DFT results

[PBE] Ga4SnO8 (C2/m), +3% biaxial strain in the (100) plane: strain energy = 17.49 meV/atom, average of the two in-plane principal stresses (tension taken as positive) = 7.746 GPa
[rigid-ion Morse (force field)] Ba2TiSnO6 (Pmm2, orthorhombic), under uniaxial strain of +1.5% in the [001] direction, other dimensions fixed (remark: doubtful): strain energy = 2.194 meV/atom, stress along the uniaxial loading direction (positive for tension) = 3.413 GPa
[rev-vdW-DF2] BN (P-6m2), +1% biaxial strain in the (0001) plane: strain energy = 5.761 meV/atom, average of the two in-plane principal stresses (tension taken as positive) = 10.29 GPa
[rigid-ion Morse (force field)] hexagonal BaTiO3 (P63/mmc), +2% uniaxial strain along [0001], other dimensions held: strain energy = 5.038 meV/atom, stress along the uniaxial loading direction (positive for tension) = 5.960 GPa
[MACE-MPA-0 (machine-learned potential)] BaFeO3 (Pm-3m, cubic), applied [001]–[110] shear of +2.25%: strain energy = 1.673 meV/atom, shear stress = 1.824 GPa
[EAM (force field)] auricupride (AuCu3), +1% [001] uniaxial strain: strain energy = 0.370 meV/atom, stress along the uniaxial loading direction (positive for tension) = 0.915 GPa
[MACE-MPA-0 (machine-learned potential)] In2Ga2AlAs5 (Cm, monoclinic), +1% [001] uniaxial strain: strain energy = 0.306 meV/atom, stress along the uniaxial loading direction (positive for tension) = 0.398 GPa
[SevenNet-0 (machine-learned potential)] Hf2TiSnS8, two-dimensional crystal, biaxially strained in plane by +1.6%: strain energy = 4.342 meV/atom, mean normal membrane stress (tension positive) = 1.123 N/m
[PBE] Zr3Fe4Sb2 (P-62m, hexagonal), under uniaxial strain of +4.5% in the [11-20] direction, other dimensions fixed: strain energy = 19.54 meV/atom, stress along the uniaxial loading direction (positive for tension) = 7.527 GPa
[GFN1-xTB (tight binding)] Ge5Sn (I-4m2), -0.75% uniaxial strain along [001]: strain energy = 0.307 meV/atom, stress along the uniaxial loading direction (positive for tension) = -0.435 GPa
[LDA] Na2AgI3 (P-3m1, trigonal), (0001)-plane biaxial strain: +1.6%: strain energy = 1.771 meV/atom, average of the two in-plane principal stresses (tension taken as positive) = 0.625 GPa
[GFN1-xTB (tight binding)] karrooite (magnesium dititanate), (001)-plane biaxial strain: +3%: strain energy = 14.21 meV/atom, average of the two in-plane principal stresses (tension taken as positive) = 7.245 GPa
[PET-OMAD-S (machine-learned potential)] ordered W0.5Mo0.5N (P-3m1, trigonal), (11-20) biaxial strain, ε∥ = +3%, ε⊥ = 0: strain energy = 45.13 meV/atom, average of the two in-plane principal stresses (tension taken as positive) = 23.02 GPa
[PBEsol] Sr3ZrTi2O9 (P4/mmm, tetragonal), (110)-plane biaxial strain: +2%: strain energy = 10.00 meV/atom, average of the two in-plane principal stresses (tension taken as positive) = 6.386 GPa
[r²SCAN+D3(BJ)] ordered Ti0.5Zr0.5S2 (P-3m1, trigonal), (0001) biaxial strain, ε∥ = +2.4%, ε⊥ = 0: strain energy = 12.12 meV/atom, average of the two in-plane principal stresses (tension taken as positive) = 3.862 GPa
[vdW-DF-cx] Sn5SbAs6 (Cm), +0.5% biaxial strain in the (100) plane (remark: doubtful: it includes the strain energy of another functional's geometry): strain energy = 2.200 meV/atom